First-principles data

| Crystal | Symmetry | System | Functional | Remark | Calculated band gap [eV] | lab value |
|---|---|---|---|---|---|---|
| Al2B3N5 | R3m, rhombohedral | at 20 gigapascals | evGW0@PBEsol | - | 4.05 | - |
| Mg3Cd2HgS6 | C2/m, monoclinic | - | HSE06 | - | 2.42 | - |
| In2Al4P3As3 | P3m1, trigonal | biaxially strained by -2% in the (0001) plane | PBE0 | - | 1.87 | - |
| Ba3CaFe2O9 | P-3m1 | - | HSE06 | - | 2.09 | - |
| YVN2 | P6_3/mmc, hexagonal | - | HSE06 | - | 0.24 | - |
| TaWS2Se2 | P3m1, trigonal | biaxially strained by +1% in the (0001) plane | rVV10 | - | 0.00 | - |
| hawleyite (cadmium sulfide) | - | +3% shear deformation between [110] and [001] | HSE06 | - | 2.06 | unstrained CdS (sphalerite, F-43m): band gap = 2.42 eV (298 K) |
| SiTe (silicon monotelluride) | Cmc2_1, orthorhombic | - | M06-SX | - | 1.06 | SiTe (amorphous): optical gap = 1.24 eV (mobility edge to mobility edge transition, pump-probe reflectivity) |
| MgHg4STe4 | Imm2, orthorhombic | -3% strain along the [001] axis, no transverse cell relaxation | HISS | - | 0.74 | - |
| Cu2FeBr4 | I-42m, tetragonal | - | BEEF-vdW | doubtful: the gap is so narrow that the bands may be crossed or inverted | 0.07 | - |
| Sr2Rh2GeSi | P4mm | - | revTPSS | - | 0.00 | - |
| Sn3Si6C | Cm | - | HISS+SOC | - | 0.70 | - |
| MgCdHg3S5 | R3m | - | DD-PBE0 | - | 1.00 | - |
| WAs2 (tungsten diarsenide) | P6_422, hexagonal | - | GW (G0W0 from PBEsol) | - | 0.00 | - |
| In2AlGaTeSe3 | Cm, monoclinic | - | HSE06 | - | 1.21 | - |
| rock-salt indium nitride | - | ε_[111] = +0.5%, uniaxial | r2SCAN+rVV10 | - | 0.41 | unstrained InN (P63mc): band gap = 0.69 eV |